PET-MAD-S 1.6 (machine-learned potential) gives LiMgPPt (space group F-43m) a minimum optical phonon frequency ω_min at the Γ point (imaginary modes negative) of 48.19 cm⁻¹.

PET-OMAD-S (machine-learned potential) gives TiAgZnSn (space group P4mm) a minimum optical phonon frequency ω_min at the Γ point (imaginary modes negative) of 56.72 cm⁻¹.

PET-MAD-S 1.6 (machine-learned potential) gives In6NP5 (space group C222) a minimum optical phonon frequency ω_min at the Γ point (imaginary modes negative) of 62.92 cm⁻¹, a lattice thermal conductivity (κxx + κyy + κzz)/3 at 300 K of 35.52 W/m-K and a directionally averaged lattice thermal conductivity at 300 K without isotope scattering of 35.72 W/m-K.

PBEsol predicts that ordered In0.5Ga0.5N (space group R-3m) (at 3 GPa) has a minimum optical phonon frequency ω_min at the Γ point (imaginary modes negative) of 132.1 cm⁻¹, a lattice thermal conductivity (κxx + κyy + κzz)/3 at 300 K of 6.772 W/m-K, a 300 K lattice thermal conductivity (LTC) transverse to the c axis of 6.230 W/m-K, a lattice contribution to the c-axis thermal conductivity at 300 K of 7.857 W/m-K and a directionally averaged lattice thermal conductivity at 300 K without isotope scattering of 6.787 W/m-K.

r2SCAN predicts that Pd5ZnAs (space group P4/mmm) has a minimum optical phonon frequency ω_min at the Γ point (imaginary modes negative) of 84.71 cm⁻¹.

PET-MAD-S 1.6 (machine-learned potential) predicts that I6In2Pb (space group R3) has a minimum optical phonon frequency ω_min at the Γ point (imaginary modes negative) of 28.25 cm⁻¹.

PET-OMAD-S (machine-learned potential) predicts that HgSeTeZn (space group P3m1) (-1.5% biaxial strain in the (001) plane) has a minimum optical phonon frequency ω_min at the Γ point (imaginary modes negative) of 18.30 cm⁻¹.

PBEsol predicts that AuCuMgPd (space group Pmmm) has a minimum optical phonon frequency ω_min at the Γ point (imaginary modes negative) of 115.5 cm⁻¹, an electron-phonon coupling strength λ of 0.106 and an electron mean free path at 300 K of 39.04 nm.

r2SCAN predicts that Co3Si (space group P63/mmc) (+2.4% uniaxial strain along [0001], other dimensions held) has a minimum optical phonon frequency ω_min at the Γ point (imaginary modes negative) of 52.66 cm⁻¹.

r2SCAN gives chalcopyrite CdSiAs2 (space group I-42d) (+4.5% shear strain between [110] and [001]) a minimum optical phonon frequency ω_min at the Γ point (imaginary modes negative) of 50.69 cm⁻¹.

PET-OMat-S (machine-learned potential) gives LuNi4Sn (space group Cmmm) a minimum optical phonon frequency ω_min at the Γ point (imaginary modes negative) of 64.87 cm⁻¹.

EAM (force field) gives CoZr2 (space group I4/mcm) (remark: doubtful: it relaxed to a cell whose proportions differ from the given one's by over 8%) a minimum optical phonon frequency ω_min at the Γ point (imaginary modes negative) of 103.7 cm⁻¹.

PBEsol gives ClHSTl2 (space group P4mm) a minimum optical phonon frequency ω_min at the Γ point (imaginary modes negative) of -260.2 cm⁻¹.

MACE-MPA-0 (machine-learned potential) predicts that ZrAgCu4 (space group F-43m) has a minimum optical phonon frequency ω_min at the Γ point (imaginary modes negative) of 98.53 cm⁻¹.

PBEsol gives NbNiTi2 (space group P4/mmm) a minimum optical phonon frequency ω_min at the Γ point (imaginary modes negative) of 141.7 cm⁻¹, a phonon-induced electrical resistivity parallel to the basal plane at 300 K of 25.27 uOhm cm, a phonon contribution to the c-axis resistivity at 300 K of 49.14 uOhm cm, an electron-phonon coupling strength λ of 0.672 and an electron mean free path at 300 K of 2.812 nm.

PBEsol gives F3Li2Na (space group I4/mmm) a minimum optical phonon frequency ω_min at the Γ point (imaginary modes negative) of -54.46 cm⁻¹, a mean high-frequency relative permittivity of 1.945, a long-wavelength refractive index n∞ averaged over polarisation directions of 1.395 and a birefringence (ne − no) of 0.004.

PBEsol gives ScIn2N3 (space group Imm2) a minimum optical phonon frequency ω_min at the Γ point (imaginary modes negative) of 105.4 cm⁻¹.

HSE06 predicts that BIr2NiSc (space group P4/mmm) has a minimum optical phonon frequency ω_min at the Γ point (imaginary modes negative) of 109.1 cm⁻¹.

WC predicts that Pd3Zn (space group Pm-3m) (-0.75% biaxial strain in the (001) plane) has a minimum optical phonon frequency ω_min at the Γ point (imaginary modes negative) of 133.6 cm⁻¹.

HSE06 gives ScGaN2 (space group P2/m) (+2.4% biaxial strain in the (100) plane, other dimensions held) a minimum optical phonon frequency ω_min at the Γ point (imaginary modes negative) of -117.6 cm⁻¹.

Hartree-Fock gives Al3AsP2 (space group I-4m2) a minimum optical phonon frequency ω_min at the Γ point (imaginary modes negative) of 140.4 cm⁻¹.

HSE06 predicts that CsCl-type RuSi (space group Pm-3m) (-3.6% uniaxial strain along [111]) has a minimum optical phonon frequency ω_min at the Γ point (imaginary modes negative) of 186.5 cm⁻¹.

r2SCAN+D3(BJ) predicts that GaMg2N4P (space group Pmn21) (-0.8% biaxial strain in the (001) plane) has a minimum optical phonon frequency ω_min at the Γ point (imaginary modes negative) of 155.9 cm⁻¹, a mean high-frequency relative permittivity of 4.317 and a long-wavelength refractive index n∞ averaged over polarisation directions of 2.078.

When O4SrW (I41/a) is measured, the refractive index is 1.8696 (scheelite, at 546.1 nm, in the basal plane). PBEsol predicts that scheelite O4SrW (space group I41/a) has a minimum optical phonon frequency ω_min at the Γ point (imaginary modes negative) of 68.91 cm⁻¹, a mean high-frequency relative permittivity of 3.625, a long-wavelength refractive index n∞ averaged over polarisation directions of 1.904 and a birefringence (ne − no) of 0.015.